{"compound": "CoPt2Ni", "space_group": "R-3m", "system": "(10-10) surface, 7.7 Å film", "method": "EAM (force field)", "specific surface energy [J/m^2]": 2.6}
{"compound": "AlNaSe₂(110)", "space_group": "I4̄2d", "system": "film thickness 9.4 Å", "method": "PET-OMat-S (machine-learned potential)", "specific surface energy [J/m^2]": 0.4}
{"compound": "Au4Cu5Zn", "space_group": "C2/m", "system": "(010) surface, 5.8 Å film", "method": "PET-OMAD-S (machine-learned potential)", "specific surface energy [J/m^2]": 1.4}
{"compound": "SnGaCu(101̄1)", "space_group": "R3̄m", "system": "film thickness 11.0 Å", "method": "r2SCAN+rVV10", "specific surface energy [J/m^2]": 1.0}